Calculated properties

Within PBEsol, Al<sub>3</sub>B<sub>2</sub>P<sub>3</sub>As<sub>2</sub> (R3m, #160) (+0.75% equibiaxial strain in (0001)) is found to have a strain energy of 1.190 meV/atom and an average of the two in-plane principal stresses (tension taken as positive) of 1.427 GPa.

In<sub>3</sub>Al<sub>3</sub>NP<sub>5</sub> (P3m1, #156) (external pressure of 1.5 GPa) was studied in HISS, where its computed energy gap equals 0.7 eV.

Within r2SCAN, Ag3Cu2 (C2/m) is found to have a density ρ of 9.966 g/cm3, an average nearest-neighbor distance of 2.683 Å, an a of 8.502 Å, a cell parameter along the b axis of 3.998 Å, a unit-cell parameter c of 5.942 Å and a conventional-cell β of 132.0 degrees.

ZrPd<sub>5</sub>Ga (P4/mmm, #123) was studied in r2SCAN, where its volume equals 16 Å³/atom.